Os (P63/mmc), interstitial N diffusion by r2SCAN (remark: this method missed its lab check on diffusivities; reaching this path from the most stable site may cost more) => classical migration barrier in the [001] direction (no zero-point correction) 1.20 eV, Em along [001] (with ZPE) 1.16 eV
IrO2 (P42/mnm), interstitial C diffusion, in its equilibrium configuration C kicks out a host O atom and occupies its site by r2SCAN (remark: not checked against measurements) => classical migration barrier in the [001] direction (no zero-point correction) 1.74 eV, Em along [001] (with ZPE) 1.71 eV